First-principles data

LAK gives PbSnSSe in P4/mmm (uniaxial strain ε = +2% along [110]) an elastic strain energy of 3.471 meV/atom and a uniaxial tensile stress (negative in compression) of 1.892 GPa.

GGA-PBE gives Na2LiCo3O6 in C2/m ((001) biaxial strain, ε = -3%) an elastic strain energy of 14.30 meV/atom and an average in-plane stress (tensile positive) of -8.364 GPa.